DFT results

According to r2SCAN meta-GGA, TaCa5N5 (Pbcm) has a root mean square displacement (RMSD) of N along the crystallographic a axis at 298 K of 0.086 angstrom, an RMS atomic displacement (N, b axis, 298 K) of 0.091 angstrom and an rms displacement of N along c at 298 K of 0.088 angstrom.
At the r2SCAN+rVV10 level, Ba2GaSbS5 (Pnma) shows a root mean square displacement (RMSD) of Sb along the crystallographic a axis at 298 K of 0.107 angstrom, an RMS atomic displacement (Sb, b axis, 298 K) of 0.111 angstrom, an rms displacement of Sb along c at 298 K of 0.110 angstrom, a root mean square displacement (RMSD) of S along the crystallographic a axis at 298 K of 0.112 angstrom, an RMS atomic displacement (S, b axis, 298 K) of 0.112 angstrom and an rms displacement of S along c at 298 K of 0.113 angstrom.